Crystal, Symmetry, Theory, ε2^inter(3 eV), ε2^inter(5 eV)
GaZn6PdBa2, "R-3m, #166", r²SCAN, 10, 4.2